Computed values

tetragonal Sr3Ru2O7, -2.4% biaxial strain parallel to (001)
functional: TPSS
near-Fermi-level density of states (DOS, window half-width ≈ 0.4 eV): 0.430 states/eV per atom
spin polarisation of the electronic states near the Fermi level: -9.73 %
maximum local spin moment: 1.131 μB

Ti3IrCo2 (space group P-3m1), +1% strain applied along the [1-100] axis
functional: GGA-PBEsol
near-Fermi-level density of states (DOS, window half-width ≈ 0.4 eV): 1.008 states/eV per atom
spin polarisation of the electronic states near the Fermi level: 10.01 %
maximum local spin moment: 1.154 μB
strain energy: 0.722 meV/atom
stress along the uniaxial loading direction (positive for tension): 1.888 GPa